Computed values

monoclinic Ca2NiN2 (No. 12), +1% uniaxial strain parallel to [010]
functional: PBEsol+DMFT
maximum PM-phase persistent d-shell moment: 0.047 Bohr magnetons
largest instantaneous d-shell magnetic moment: 1.044 Bohr magnetons

tetragonal ZrWCoSi2 (No. 119), (001) biaxial strain, ε = +3%
functional: PBEsol+DMFT
maximum PM-phase persistent d-shell moment: 0.451 Bohr magnetons
largest instantaneous d-shell magnetic moment: 1.471 Bohr magnetons
effective mass enhancement: 1.350

hexagonal V3N (No. 187), fixed Mn3N cell
functional: PBEsol+DMFT
maximum PM-phase persistent d-shell moment: 0.297 Bohr magnetons
largest instantaneous d-shell magnetic moment: 1.877 Bohr magnetons
effective mass enhancement: 1.302

hexagonal MgTiTe2 (No. 194), fixed MgZrTe2 cell
functional: PBEsol+DMFT
maximum PM-phase persistent d-shell moment: 0.491 Bohr magnetons
largest instantaneous d-shell magnetic moment: 1.805 Bohr magnetons